{"formula": "NiRe2O8 (nickel(II) perrhenate)", "sg": "P-3m1", "case": "neutral Re vacancy defect (Vac_Re), pure-element reservoirs, 33-atom supercell", "xc": "r2SCAN+rVV10", "remark": "doubtful", "energy of formation [eV]": 12.76}
{"formula": "Nb8Mn5Fe3", "sg": "Pm-3m", "xc": "DFT (LDA)", "net magnetic moment μ [μ_B/atom]": 0.14}
{"formula": "BaGeP2", "sg": "I-42d", "case": "neutral P vacancy defect (Vac_P), pure-element reservoirs, 32-atom supercell", "xc": "DFT (LDA)", "remark": "doubtful: it includes the strain energy of another functional's geometry", "energy of formation [eV]": 1.33}
{"formula": "β-MoGe2", "sg": "I4/mmm", "case": "Si substituting for Ge, 1 in 18", "xc": "DFT (r2SCAN)", "unit-cell parameter a [Å]": 3.313, "cell parameter along the c axis [Å]": 8.171, "doped-site bond distance d_avg, averaged over the 10 nearest neighbours [Å]": 2.693, "lattice volume change on a per-atom basis [%]": -0.620}